formula; symmetry; theory; remark; ω_max(Γ) [1/cm]
KNbSe2; P63/mmc; PBEsol; without LO-TO splitting; 311